PBEsol at r2SCAN's lattice run on ordered Hf₀.₅Zr₀.₅O₂ (Pc, monoclinic), complex formed by a fluorine-for-oxygen substitution and a silicon-for-hafnium substitution, polar orthorhombic phase, Hf and Zr in alternate (001) planes, charge -1, at a 4-fold site of O, C1 symmetry finished: mean distance from Si to 2 O neighbours (for the defect's Si) = 1.794 Å, bond length F-Hf (at the defect) = 2.124 Å